Computed values

SrPtGe3 (I4mm)
functional: PBEsol
enthalpy of formation: -0.67 eV per atom

NiCoSi4 (R-3m), on the lattice of RuCoSi4
functional: PBE
density of states within about 0.2 eV of the Fermi energy: 0.244 states/eV per atom

delta-ZrH2 (Fm-3m)
functional: PBE
remark: doubtful: the cell is unstable against strain in DFT
elastic tensor component C11: 90.13 GPa
elastic tensor component C12: 157.9 GPa
elastic tensor component C44: -32.34 GPa

CdBr2 (cadmium bromide), isolated sheet
functional: PBE
remark: doubtful
hole effective mass (harmonic mean over directions): 1.004 mₑ

ZrSe2 (zirconium diselenide) (Fm-3m, #225)
functional: SCAN
calculated E_gap: 0.00 eV
expt.: ZrSe2 (1T, P-3m1): band gap = 1.1 eV

Al2SiGeO7 (Cm)
functional: r2SCAN
mean atomic volume: 10.4 Å3/atom

Rb2CdSeSO6 (R-3m, #166), R-3m configuration, 100% heteroatomic pairs
functional: MACE-MPA-0+D3(BJ) (machine-learned potential)
polycrystalline transverse sound velocity: 2.139 km s⁻¹
elastic Debye temperature θD: 276.7 K

BiSbSeTe2, isolated sheet
functional: PBE+D3(BJ)
remark: doubtful
conduction band minimum below the vacuum level: 4.46 eV

Cr2WMoN4 (P3m1), -1.2% biaxial strain in the (0001) plane
functional: PBEsol
remark: doubtful
unit-cell parameter a: 2.740 Å
c lattice constant: 21.68 Å
crystallographic density Dx: 10.36 g cm⁻³
avg. NN distance rNN: 2.056 Å
distance from molybdenum to the closest atom in its first coordination shell: 2.141 Å
longest Mo bond length in the first coordination shell: 2.207 Å

BaPbSn2O6 (P4/mmm, #123), (001)-plane biaxial strain: -1.6%
functional: PBE
out-of-plane strain ε⊥ for the (001) orientation: 1.089 %

SnSiO4 (C2, #5), (010)-plane biaxial strain: +1.2%
functional: MACE-MPA-0+D3(BJ) (machine-learned potential)
strain-induced change in total energy: 1.149 meV atom⁻¹
average in-plane normal stress (+ tensile, − compressive): 0.876 GPa

WMoTe4 (P-6m2)
functional: LDA
remark: doubtful
hole effective mass (harmonic mean over directions): 1.302 mₑ